| formula | case | theory | remark | result |
|---|---|---|---|---|
| aluminum at a Σ5 coincidence-site-lattice symmetric tilt boundary in fcc Cu, (310) plane and [001] tilt axis | substituting for Cu, 4.95 solute atoms per nm² | r²SCAN | - | smallest distance between an aluminum atom and any copper atom 2.58 Å; QTAIM (Bader) atomic charge of the Al solute 1.44 e; expansion normal to the boundary relative to the clean boundary 0.16 Å |
| (101) symmetric tilt grain boundary about the [010] axis in θ-CuAl2, with Al replacing Cu | 4.34 solute atoms per nm² | r²SCAN | a lower structure of the clean boundary exists; the solute's site lies off the boundary plane; the solute changed the boundary's structure | smallest distance between an aluminum atom and any copper atom 2.47 Å; smallest distance between two Al atoms 2.62 Å; expansion normal to the boundary relative to the clean boundary 0.39 Å |